According to RPBE//r2SCAN+rVV10, a neutral Al atom on Ga's site in H-covered GaP(001)-2×2 (dimers with one H each, 1.18 nm² simulation cell) (remark: r2SCAN+rVV10 missed its lab check) has a segregation energy from the tenth atomic layer to the second atomic layer (negative if favourable) of 0.05 eV, a segregation energy from the tenth atomic layer to the fourth atomic layer (negative if favourable) of 0.00 eV, a segregation energy from the tenth atomic layer to the sixth atomic layer (negative if favourable) of 0.00 eV and a segregation energy from the tenth atomic layer to the eighth atomic layer (negative if favourable) of 0.00 eV.